An O atom (neighbours Ga at 1.93 Å (which has 4 O), In at 2.04 Å (4 O), In at 2.20 Å (5 O), In at 2.50 Å (5 O); 2.03 Å from the defect) at an O vacancy (charge +2; the missing O was bonded to 1 In, 1 Ga and 1 Zn; nearest metals Ga at 2.1 Å, Zn at 2.1 Å, In at 2.2 Å, Ga at 3.1 Å and Ga at 3.3 Å) in amorphous In-Ga-Zn-O (In:Ga:Zn = 3:2:1) was studied in LAK ΔSCF on r2SCAN geometries (remark: not checked against measurements; a learned potential made the glass; without the cell's charged background, about 0.2 eV higher per unit of positive charge), where its O 1s core-level shift (CLS) from the mean O binding energy in the pristine film equals 1.06 eV.

An O atom (in C3H9O4Si; bonded to O and C) of the adsorbed product of the step O-SiHMe(OEt)* + O3 → O-SiH(OEt)(OOOMe)* (earlier: SiHMe(OEt)2 binds at O-H and loses OEt as EtOH) on SiO2(101) (α-cristobalite, single SiOH: 4.9 nm⁻²) (adsorbed at an areal density of 0.61/nm²) was studied in HSE06 ΔSCF on r2SCAN+rVV10 geometries (remark: not checked against measurements; the product may have lower forms; less sure, as electrons probably drifted into a level that the hole pulls down), where its BE(O 1s) − BE(O 1s, O bonded to O in O3 gas) equals -2.03 eV.